| compound | space group | case | measured | method | remark | result |
|---|---|---|---|---|---|---|
| LaSbTe | P4/nmm | - | - | AM05 | doubtful | density of states within about 0.4 eV of the Fermi level 0.227 states/eV per atom |
| gallium aluminum nitride (GaAl<sub>2</sub>N<sub>3</sub>) | Cm | - | - | DFT-PBE | - | volume 11 Å³/atom |
| cobalt copper cadmium nitride (Co<sub>3</sub>Cu<sub>3</sub>Cd<sub>2</sub>N<sub>2</sub>) | P-4m2 | - | - | MACE-MPA-0 (machine-learned potential) | - | elastic constant C44 48.81 GPa |
| HfTiSi2 | Pmc21 | (010) surface, 5.1 Å film | - | RPBE | - | work function 3.8 eV |
| Si<sub>4</sub>Ge<sub>3</sub>Sn | P3m1 | substitutional P on the Sn site (P<sub>Sn</sub>), 1 in 4 | - | DFT-PBEsol | - | density of states within about 0.4 eV of the Fermi level 0.154 states/eV per atom |
| hafnium tantalum carbide (HfTa<sub>3</sub>C<sub>4</sub>) | Pm-3m | substitutional O on the C site (O<sub>C</sub>) (next to 2 Hf and 4 Ta), 1 in 16 | - | DFT-r2SCAN | - | density of states within about 0.4 eV of the Fermi level 0.295 states/eV per atom |
| LaLuO3 | P3m1 | (11-20) surface, 7.5 Å film | - | DFT-r2SCAN | - | ionization energy 4.4 eV |
| (110) chalcopyrite MgSiAs<sub>2</sub> surface | I-42d | 4.2 Å film | - | DFT-PBEsol | - | surface energy 0.6 J/m2 |
| Ga3AlO6 | Cm | S substituting for O (site 2 of 6), 1 in 18 | - | MACE-MPA-0 (machine-learned potential) | - | substitution energy 4.2 eV |
| GeSi2 | P-3m1 | neutral Ge vacancy, under +1% of biaxial strain in the (0001) plane ({111} on the underlying cubic axes), 24-atom cell, Si-rich | - | rSCAN | doubtful | formation energy 3.6 eV |
| lead rhenium oxide (PbRe<sub>2</sub>O<sub>6</sub>) | R-3m | substitutional Al on the Re site (Al<sub>Re</sub>), 1 in 6 | - | DFT-PBE | - | density of states within about 0.4 eV of the Fermi level 0.312 states/eV per atom |
| hexagonal BaVS<sub>3</sub> | P6<sub>3</sub>/mmc | - | - | DFT-r2SCAN | - | density of states within about 0.4 eV of the Fermi level 0.477 states/eV per atom; spin polarisation near the Fermi level 85.99 %; largest spin moment on one atom 1.252 μB |
| (001) fcc Cu surface | - | 3.6 Å film | Cu (Fm-3m): mean surface energy 1.65 J/m² | r2SCAN+rVV10 | doubtful: it includes the strain energy of another functional's geometry | surface energy 2.0 J/m2 |
| hafnium zirconium sulfide (HfZrS<sub>4</sub>) | P-3m1 | - | - | HSEsol | - | calculated widest gap near the Fermi level 1.389 eV; calculated gap between filled and empty levels 1.389 eV |
| In-Ga-Bi compound InGaBi<sub>2</sub> | P4<sub>2</sub>/nmc | (001) face, 9.9 Å film | - | DFT-PBE | - | calculated band gap 0.0 eV |
| MgAl3B8 | P6/mmm | neutral Al vacancy (site 2 of 2), 48-atom cell | - | DFT-PBE | - | mean outward shift of the defect site's first shell of neighbours -0.014 Å; largest shift of a host atom 0.113 Å |
| (111) c-Si surface | - | 12.6 Å film, hydrogen-capped | - | DFT-PBEsol | - | distance between the film's outermost nuclei other than H 10.13 Å; shortest distance between two atoms other than H 2.344 Å |
| NbSiC<sub>2</sub> | R3m | substitutional Al on the Si site (Al<sub>Si</sub>), 1 in 7 | - | DFT-PBEsol | - | density of states within about 0.4 eV of the Fermi level 0.376 states/eV per atom |
| niobium rhenium silicide (NbReSi<sub>4</sub>) | C2/m | - | - | DFT-PBE | - | volume 14 Å³/atom |
| hafnium tin sulfide (HfSnS<sub>4</sub>) | P3m1 | substitutional In on the Hf site (In<sub>Hf</sub>), 1 in 4 | - | PET-MAD-S 1.6+D3(BJ) (machine-learned potential) | - | substitution energy 4.6 eV |
| B3 MgO | - | neutral H interstitial (H<sub>i</sub>), 32-atom cell | - | DFT-r2SCAN | - | largest shift of a host atom 0.276 Å |
| IrSi2 | Fm-3m | (111) surface, 6.6 Å film | - | DFT-PBEsol | - | surface energy 1.1 J/m2 |
| MgZnO2 | R3m | (11-20) surface, 4.9 Å film | - | PBE+D3(BJ) | - | ionization energy 5.5 eV |
| TaNbCN | Pmm2 | neutral missing C atom (v<sub>C</sub>), 32-atom cell, from the pure elements | - | DFT-r2SCAN | - | formation energy 1.7 eV |